According to r2SCAN, Ge3 Hf4 Si1 Ti2 (Amm2) (uniaxial strain ε = +2.4% along [100]) has a lattice parameter a of 3.827 Å, a unit-cell parameter b of 9.679 Å, a unit cell dimension c of 9.658 Å, a mass per unit volume of 9.798 g cm⁻³, a mean nearest-neighbour (NN) spacing of 2.624 Å and a minimum distance from Ge to its nearest neighbors of 2.512 Å. At the r2SCAN level, Cu6 Lu1 Se8 (Fm-3m) shows a ΔH_f of -0.34 eV/atom. At the PBEsol level, CaPt2Au4 (I4/mmm) shows a theoretical band-gap energy of 0.00 eV. At the LAK level, C1 Sn1 Ta1 Zr1 (P3m1) (P3m1 ordering, 33% unlike pairs) shows a theoretical band-gap energy of 0.00 eV.